{"compound": "double perovskite Sr2ZnWO6", "space_group": "#14", "method": "r2SCAN", "ε_static (point-charge screening)": 28.1}
{"compound": "PbSBr", "space_group": "#12", "method": "r2SCAN+rVV10", "density [g/cm3]": 5.91, "cohesive energy of the solid [eV per atom]": 3.28}
{"compound": "Ca3AlN3", "space_group": "#176", "method": "r2SCAN", "V/N [Å^3/atom]": 16}
{"compound": "TaNi2Te2", "space_group": "#62", "method": "r2SCAN+rVV10", "exfoliation energy normalised by in-plane area [meV/Å²]": 22.5, "exfoliation energy per unit area without the van der Waals term [meV/Å²]": 4.18}
{"compound": "Ca16AlMo15O48", "space_group": "#2", "method": "r2SCAN+U", "formation energy from the elements [eV per atom]": -2.7}
{"compound": "GdSnSbO6", "space_group": "#149", "method": "r2SCAN", "remark": "the magnetic order is undecided", "magnetic moment per atom [Bohr magnetons per atom]": 0.8}
{"compound": "Ba4InSbO8", "space_group": "#65", "system": "neutral vacancy on the oxygen sublattice, in the oxygen-rich limit", "method": "r2SCAN", "E_f [eV]": 4.2}
{"compound": "Li2Ti4O9", "space_group": "#165", "method": "the study of doping limits (r2SCAN, against HSE06's band edges)", "n-type Fermi-level pinning position below the conduction band edge [eV]": 0.29, "EF − EV at the p-type doping limit [eV]": 2.37}
{"compound": "InAl2N3", "space_group": "Cmc21", "method": "DD-r2SCANH with spin-orbit coupling", "DD-r²SCANH Eg(min. direct) − Eg(fundamental) [eV]": 0.00}
{"compound": "Sr2ScIrO6", "space_group": "#12", "method": "r2SCAN", "formation energy from the elements [eV per atom]": -2.7}
{"compound": "La5Pb3", "space_group": "#193", "method": "r2SCAN+rVV10", "magnetic moment per atom [Bohr magnetons per atom]": 0.4}
{"compound": "Zr3CuN", "space_group": "#63", "system": "neutral vacancy on the nitrogen sublattice", "method": "r2SCAN", "change in net magnetic moment per vacancy [μB]": 0.00}
{"compound": "K2Te3", "space_group": "#62", "method": "r2SCAN+rVV10", "formation energy from the elements [eV per atom]": -0.9}
{"compound": "MgSb4Te7", "space_group": "#164", "method": "optB86b-vdW", "magnetic moment per atom [Bohr magnetons per atom]": 0.0}
{"compound": "SbAsTe3", "space_group": "#36", "method": "HSE06", "computed band gap [eV]": 0.4}
{"compound": "MoAl2", "space_group": "Cmcm", "system": "(010) surface", "method": "RPBE", "E_ads(O) from RPBE [eV]": -0.30, "E_ads(C) from RPBE [eV]": 1.81, "ΔE_C* − ΔE_O* (RPBE) [eV]": 2.11}
{"compound": "GeSiTe3", "space_group": "#162", "method": "r2SCAN+rVV10", "magnetic moment per atom [Bohr magnetons per atom]": 0.0}
{"compound": "LiYI4", "space_group": "#10", "method": "HSE06", "computed band gap [eV]": 3.1}
{"compound": "MnRhGe", "space_group": "#62", "system": "(1 0 0) facet", "method": "r2SCAN", "γ_surf [J/m2]": 1.4}
{"compound": "ScNbSi", "space_group": "#129", "method": "revTPSS", "formation energy from the elements [eV per atom]": -0.7}
{"compound": "Pr3GaO6", "space_group": "Cmc21", "system": "(131) surface", "method": "r2SCAN+rVV10", "γ_surf [J/m2]": 1.4}
{"compound": "BiCd2O2(AsO4)", "space_group": "Cmc21", "method": "r2SCAN+rVV10", "formation energy from the elements [eV per atom]": -1.5}
{"compound": "BeIn2SiN4", "space_group": "#82", "system": "(1 0 2) facet", "method": "r2SCAN", "γ_surf [J/m2]": 1.9}
{"compound": "chalcopyrite ZnSiAs2", "space_group": "I-42d", "system": "(102) surface", "method": "r2SCAN", "remark": "on (102), next to As and Si", "final-state energy for H2 dissociation onto adjacent sites (r2SCAN) [eV]": -1.18}